DFT results

Crystal; Case; Theory; Remark; As 3d XPS chemical shift relative to the average binding energy inside defect-free In0.5Ga0.5As [eV]
Al2O3 on As-terminated In0.5Ga0.5As(001); "As atom (bonded to 1 S at 2.39 Å, 1 Ga at 2.60 Å and 1 In at 2.69 Å; bonded to the added S; 0.9 Å into the In0.5Ga0.5As from the interface) at an As dangling bond (backed by one As, one Ga and one In) with S in place of the As (charge 0; 1.3 Å into the In0.5Ga0.5As from the interface) in a stack"; HSE06 ΔSCF; "atoms' shifts narrowly missed their lab check; one small model of the interface; the alloy is an ordered stand-in"; 0.52